With r2SCAN, we obtain for an O atom (bonded to 3 In; 3.54 Å from the defect) at interstitial H (charge -1; as H on metal; nearest metals Ga at 1.7 Å, In at 1.9 Å, Zn at 2.8 Å, Zn at 2.9 Å and Zn at 3.2 Å) in amorphous In-Ga-Zn oxide (In:Ga:Zn = 1:1:2) (remark: not checked against measurements; a learned potential made the glass; usually not the lowest form at this charge; without the cell's charged background, about 0.2 eV higher per unit of positive charge; with the core hole its sign may differ) an O 1s XPS binding energy shift (initial-state approximation) referenced to the mean of all O sites in the defect-free film of -0.15 eV and an initial-state O 1s core-level binding energy shift relative to the same atom in the defect-free structure of -0.04 eV.
Calculations on in-plane Ta diffusion in the Σ5 (210)/[001] symmetric tilt GB of BCC Mo with PBEsol (remark: the same calculation in r2SCAN missed its lab check; may depend on the cell's width) yield an E<sub>seg</sub> relative to the most stable bulk Mo site (negative = bound) of -0.13 eV.
With HSE06 on r2SCAN geometries, we obtain for an O atom (bonded to 1 In and 2 Ga; 2.86 Å from the defect) at interstitial H (charge -1; as a hydroxyl; nearest metals In at 2.6 Å, In at 2.6 Å, Ga at 2.7 Å, Ga at 2.8 Å and Ga at 3.0 Å) in amorphous InGaZnO_x (In/Ga/Zn molar ratio 1/2/1) (remark: such values missed their lab check; a learned potential made the glass; metals trap two of the electrons, and in HSE06 such forms are almost never as stable as charge +1; includes a lasting rearrangement of the glass) a ¹⁷O C_Q of 4.69 MHz.
Calculations on the etch step *GaCl + Cl2(g) → *GaCl-Cl + Cl (on 1 As), where Cl is shared with Ga (Cl2 splitting its Cl-Cl bond; once the site has reacted with 1 Cl2) on bare GaAs(110) (1.35 nm² cell) with rev-vdW-DF2//r2SCAN+rVV10 (remark: not checked against measurements; a barrierless path may exist; a higher saddle may lie on the way; a lower path may exist; the molecule first splits at other atoms; the saddle covers only a later part of the step) yield an E<sub>a</sub> from the start of the path of 0.59 eV and an E(TS) − E(separated reactants) of -1.93 eV.
With r2SCAN, we obtain for an O atom (bonded to 2 Zr at 2.14 to 2.23 Å, 1 Hf at 2.15 Å and 1 Y at 2.27 Å; bonded to the added Y; 3.8 Å into the orthorhombic Hf0.5Zr0.5O2 from the electrode's outer plane that the polarization points towards) at Y on Hf's site (2.9 Å into the orthorhombic Hf0.5Zr0.5O2 from the electrode's outer plane that the polarization points towards) in a stack of orthorhombic-phase Hf<sub>0.5</sub>Zr<sub>0.5</sub>O<sub>2</sub> with TiN(111) top and bottom electrodes and 5.6 O atoms added per nm² (remark: one small model of the interface; the oxide has a head-to-head domain wall) an O Bader charge (ground state) of -1.40 e and a number of screening electrons drawn onto the core-hole atom in states within roughly 1 eV of the Fermi energy of 0.00.
Calculations on the H<sub>i</sub>–Al<sub>Si</sub> center in hafnon (HfSiO<sub>4</sub>) (charge +1, spin 1/2, about C1 symmetry, nucleus: O with 1 Al at 1.81 Å and 2 Hf at 2.20 to 2.33 Å, with the most spin) with r2SCAN on HSE06 geometries (remark: in a test radical the isotropic part was over 25% off the all-electron value) yield an isotropic hyperfine parameter a for ¹⁷O of -82.0 MHz and a uniaxial hyperfine constant b of the oxygen-17 nucleus (A∥ = a + 2b) of -102 MHz.
Calculations on gaseous Ir(hfac)(CO) (name: carbonyl(hexafluoroacetylacetonato)iridium) with G0W0@ωB97X-D3(BJ)//ωB97X-D3(BJ) (remark: not checked against measurements) yield an electron binding energy of occupied level 19, numbered downward from the highest with degenerate levels taken together of 17.3 eV, an electron binding energy of occupied level 20, numbered downward from the highest with degenerate levels taken together of 18.2 eV, an electron binding energy of occupied level 21, numbered downward from the highest with degenerate levels taken together of 18.9 eV, an electron binding energy of occupied level 22, numbered downward from the highest with degenerate levels taken together of 19.0 eV, an electron binding energy of occupied level 23, numbered downward from the highest with degenerate levels taken together of 19.7 eV and an electron binding energy of occupied level 24, numbered downward from the highest with degenerate levels taken together of 20.7 eV.
Calculations on the point defect K<sub>Ni</sub> in NiAl in Pm-3m with r2SCAN (remark: not checked against measurements; may not be converged with the cell's size) yield a heat of solution of potassium (references: bulk K and bulk Ni) of 7.05 eV.
Calculations on a bilayer of MoSiGeN4 (N-Si-N-Mo-N-Ge-N from the bottom) on WSi2N4 in AbBcBbA BaAcAaB stacking (stacking sequence read from the bottom up, capital letters denote anions, lattice-matched by strain) with optB86b-vdW (remark: not checked against measurements) yield an interlayer distance between facing atomic planes of 2.869 Å, an electrostatic potential difference (vacuum above minus vacuum below) of -566.4 mV, an interlayer C-mode frequency (rigid-layer approximation) of 22.4 1/cm and a rigid-layer compressional mode frequency of 30.5 1/cm.
Calculations on an O atom (neighbours Zn at 1.96 Å (which has 3 O), Zn at 2.00 Å (4 O), In at 2.16 Å (5 O), In at 2.20 Å (4 O); 2.58 Å from the defect) at an O vacancy (charge 0; the missing O was bonded to 2 In and 1 Zn; nearest metals In at 1.8 Å, Zn at 2.0 Å, In at 2.1 Å, In at 3.5 Å and Ga at 3.5 Å) in amorphous InGaZnO_x (In/Ga/Zn molar ratio 4/2/3) (broadening of 1 eV, energy axis shifted so the ZnO peak matches experiment) with LAK with a full core hole on r2SCAN geometries (remark: not checked against measurements; a learned potential made the glass) yield a maximum cross-section σ<sub>max</sub> of the 1st of 3 O K-edge absorption peaks of 0.77 Mb, a maximum cross-section σ<sub>max</sub> of O K-edge absorption peak 2 of 3 of 0.85 Mb and a σ<sub>abs</sub> at the 3rd of 3 O K-edge peaks of 0.49 Mb.
Calculations on the point defect Au<sub>Si</sub> in zinc blende SiC (spin state with total moment 3 μB for defect charge 0 and 2 μB for defect charge -1) with HISS (remark: the spin is unsure; from an extrapolated curve; such barriers missed their lab check, and real ones can be far lower) yield a classical electron capture barrier at charge 0 from the configuration coordinate diagram of 0.26 eV.
Calculations on O_i in a-In-Zn-O (In:Zn = 1:1) (at a site where it rests at charge 0 as a peroxide ion, with O bonded to Zn at 1.99 Å, Zn at 2.16 Å, In at 2.21 Å, and O bonded to Zn at 2.12 Å, Zn at 2.19 Å, In at 2.30 Å, Fermi level at the conduction band minimum, against ½O2) with r2SCAN (remark: a learned potential made the glass; not checked against measurements, and a related check on crystals missed; one site in one model; includes a lasting rearrangement of the glass) yield a ΔE<sub>f</sub> (charge -2) of -0.16 eV.